Calculated properties

| crystal | case | method | remark | result |
|---|---|---|---|---|
| otherwise H-passivated Si(110) surface | reaction Ge2H6(g) → Ge2H5* + H* (dissociative adsorption) at two top atoms that face each other across a trough (bare Si and bare Si), slab model with a 1.25 nm² lateral cell | HSE06-D3(BJ)//r2SCAN+rVV10 | r2SCAN+rVV10 missed its lab check on barriers; a barrierless path may exist | ΔE‡ (from the adsorbed state) 0.08 eV; apparent activation energy (TS relative to the separated reactants) -0.45 eV; barrier for the reverse reaction 2.41 eV; overall kinetic barrier (largest cumulative energy climb between any state and a later one) 0.08 eV |
| gaseous CF3CHO | name: trifluoroacetaldehyde | binary-encounter-Bethe (BEB) theory on G0W0 levels//ωB97X-D3(BJ) | not checked against measurements | Maxwell-averaged electron ionisation rate coefficient ⟨σv⟩ at Te = 2 eV 3.4e-17 m³/s; Maxwell-averaged electron ionisation rate coefficient ⟨σv⟩ at Te = 3 eV 4.3e-16 m³/s; Maxwell-averaged electron ionisation rate coefficient ⟨σv⟩ at Te = 5 eV 4.4e-15 m³/s; Maxwell-averaged electron ionisation rate coefficient ⟨σv⟩ at Te = 10 eV 3.4e-14 m³/s |